First-principles data

With r2SCAN+rVV10, we obtain for monoclinic RhVSe<sub>4</sub> in Cm a d<sub>NN</sub>(V–Se) of 2.32 angstrom and a d<sub>NN</sub>(Rh–Se) of 2.46 angstrom. Calculations on InAlS2 in C2/m with r2SCAN+rVV10 yield a d<sub>NN</sub>(Al–S) of 2.25 angstrom and a d<sub>NN</sub>(In–S) of 2.94 angstrom. Calculations on charge-disproportionated CaFeO<sub>3</sub> with DFT (r2SCAN) yield a d<sub>NN</sub>(Fe–O) of 1.87 angstrom and a d<sub>NN</sub>(Ca–O) of 2.34 angstrom. Calculations on trigonal Ta<sub>2</sub>CTeS in P3m1 with r2SCAN+rVV10 yield a d<sub>NN</sub>(Ta–C) of 2.21 angstrom, a d<sub>NN</sub>(Ta–S) of 2.49 angstrom and a d<sub>NN</sub>(Ta–Te) of 2.83 angstrom.